DFT results

Within PBEsol on HSE06 geometries, the Hf_Al–Ga_Al pair in AlN (aluminum nitride) (q = 0, S = 1/2, approximately C1 symmetry) is found to have a total spin-up minus spin-down population of the Al atoms of 0.37 electrons, a total spin-up minus spin-down population of the Ga atoms of 0.01 electrons, a total spin-up minus spin-down population of the Hf atoms of 0.26 electrons and a total spin-up minus spin-down population of the N atoms of 0.36 electrons.
Within hybrid DFT (HSE06), the Cu_i–Mg_Al pair in α-alumina (q = -1, S = 1/2, approximately C3 symmetry) (remark: this charge is never the stable one) is found to have a total spin-up minus spin-down population of the Al atoms of 0.32 electrons, a total spin-up minus spin-down population of the Cu atoms of 0.22 electrons, a total spin-up minus spin-down population of the Mg atoms of 0.00 electrons and a total spin-up minus spin-down population of the O atoms of 0.45 electrons.